Simulation summary

Compound; Symmetry; Case; Method; Remark; Result
gaseous Hf(OMe)4(NCMe)⁺; -; doublet, cation of: (acetonitrile)tetramethoxohafnium; ωB97X-D3(BJ); -; largest O–Hf–O bond angle 121 deg
isolated Pt atom on defective free-standing ML InSe (one V_Se, upper face); -; where it lands from below; r2SCAN+rVV10; this method missed its lab check; z coordinate relative to the sheet's mid-plane -2.62 Å
Ca/Hf co-substituted wurtzite AlN with cation-site fractions of 8.33% Ca and 8.33% Hf; -; stress-free, one quasi-random Al40Ca4Hf4N48 cell, uniform polarization reversal through the layered hexagonal structure; LDA; "the same calculation in r2SCAN+rVV10 missed its lab check; real films switch at far lower fields"; "homogeneous-switching coercive field from the path's steepest slope, forward 20.0 MV/cm; ideal coercive field from the steepest point of the switching energy profile, backward 18.0 MV/cm"
In-Ga-Zn oxide (amorphous, 2:1:1 metal atomic ratio); -; Ga atom (bonded to 4 O at 1.81 to 1.92 Å) (the lower in coupling of 2 such), defect-free, quenched sample 5; HSE06 on r2SCAN geometries; "such values missed their lab check; a learned potential made the glass"; ⁷¹Ga quadrupole coupling constant (C_Q) -19.1 MHz
Cu substituting for Al at the Σ3 (111)[1-10] symmetric tilt grain boundary in CsCl-type RhAl; -; one solute atom per 0.61 nm²; RPBE; not checked against measurements; impurity segregation energy at the most favourable site with respect to a substitutional lattice site in bulk RhAl (negative = exothermic) -0.21 eV
4H-SiC(0001) surface with one OH group bonded to each topmost Si; -; reaction O-H* + MoOCl4 → O-MoCl4(OH)*, 0.98 nm² cell, gas at 10 Pa; transition-state theory on r2SCAN+rVV10; "this method missed its lab check on sticking probabilities; a lower path may exist; an electron probably moves on adsorption; on the hexagonally stacked one of this polytype's two terraces; with estimated vibrations"; "log10(ν / s⁻¹) of the reaction out of the adsorbed state at 250 °C 11.2; base-10 logarithm of the unimolecular rate constant from the adsorbed state in s⁻¹ at 250 °C -0.5"
orthorhombic (Pca2_1) HfO2(001) ferroelectric capacitor with N-terminated NbN(111) electrodes at zero bias; -; 8 cation planes thick, rock-salt NbN strained to fit the film, abrupt single-domain model, polarization counted from cubic fluorite, at the interface that the polarization points away from; r2SCAN+rVV10; "not checked against measurements; an electrode reconstructed; the film reconstructed here"; "interfacial Hf–Nb contact density (Hf in the film, Nb in the electrode) 20.4 per nm²; min. contact length (film Hf to electrode Nb) 3.29 Å; average Hf(film)–Nb(electrode) contact distance 3.66 Å"
the gas-phase ion-pair formation e⁻ + Si(NH2)(OMe) → Si(OMe)⁺ + NH2⁻ + e⁻; -; -; PBE0-D3(BJ)//ωB97X-D3(BJ); not checked against measurements; thermochemical threshold at 0 K 10.13 eV
Si dangling bond (O_3≡Si•) near the nitrided SiO2/Si(001) interface; -; 5.9 Å into the amorphous SiO2 from interface 1; HSE06; "one site in one model; one charge is only metastable; this method missed its lab check"; "ε(0/-1) − E_VBM, Si 1.85 eV; depth of the (0/-1) transition level below the Si conduction band edge -0.72 eV; 0/-1 CTL referenced to the VBM of amorphous SiO2 5.63 eV; CTL (0/-1) depth below the a-SiO2 CBM 1.84 eV"
organosilicate glass (SiCOH) with one methyl group to each Si (modelled as Si22C22O33H66); -; reaction Si-O + H2 → Si-H + H-O of one molecule with one Si-O bond, mean over 3 typical bonds; rev-vdW-DF2 on r2SCAN+rVV10 geometries; "the same calculation in r2SCAN+rVV10 missed its lab check on reaction energies; the glass is a bond-switching model"; reaction energy relative to the gas-phase molecule and the pristine glass (negative = exothermic) 1.19 eV
gas-phase ion-pair formation e⁻ + GeMe3(OH) → GeMe3⁺ + OH⁻ + e⁻; -; -; CCSD(T)//ωB97X-D3(BJ); not checked against measurements; thermochemical threshold at 0 K 9.19 eV
gaseous Mo(CO)6; -; name: hexacarbonylmolybdenum; binary-encounter-Bethe (BEB) theory on Hartree-Fock orbitals with an ωB97M-V threshold; "not checked against measurements; its ionization threshold is unsure; Hartree-Fock's electronic state may differ from DFT's"; "total electron-impact ionization cross section Q_ion(10 eV) 0.838 Å²; total electron-impact ionization cross section Q_ion(12 eV) 1.82 Å²; total electron-impact ionization cross section Q_ion(15 eV) 3.05 Å²; total electron-impact ionization cross section Q_ion(20 eV) 5.63 Å²; total electron-impact ionization cross section Q_ion(30 eV) 11.8 Å²; total electron-impact ionization cross section Q_ion(50 eV) 17.7 Å²"
low-density amorphous InGaZnO4 (4.75 g/cm³); -; 96 O atoms, defect-free, quenched sample 4; r2SCAN with semicore states; "such values missed their lab check; a learned potential made the glass"; "overall mean magnitude of the ¹⁷O NMR quadrupolar coupling C_Q 4.33 MHz; mean oxygen-17 quadrupolar coupling magnitude C_Q for the 73 atoms with 3 metal nearest neighbours 4.84 MHz; mean oxygen-17 quadrupolar coupling magnitude C_Q for the 22 atoms with 4 metal nearest neighbours 2.55 MHz"
alpha-W; -; substitutional Sn (Sn_W); PBEsol; this method missed its lab check; "defect relaxation volume 3.4 Å³; slope of the defect formation energy versus biaxial strain in the (110) plane (tensile positive) -81 meV/%; strain derivative of the defect formation energy under uniaxial tension along [100] -31 meV/%"
the gas-phase reaction AlCl2(hfac) → AlCl2 + hfac; -; hfac: hexafluoroacetylacetonato; a collision-limit estimate on ωB97M(2)//PBE0-D3(BJ); not checked against measurements; "upper limit of log10 k∞ (k∞ in s⁻¹) at 200 °C -41.9; upper limit of log10 k∞ (k∞ in s⁻¹) at 300 °C -30.9; upper limit of log10 k∞ (k∞ in s⁻¹) at 400 °C -23.1"
Si; Fd-3m; interstitial Na at the coherent twin boundary on (111), charge +1, relative to its lowest site in the bulk; PBEsol on rescaled r2SCAN geometries (VASP); not checked against measurements; relative energy of the site adjacent to 6 silicon atoms at a distance of 0.0 Å from the middle of the fault -0.693 eV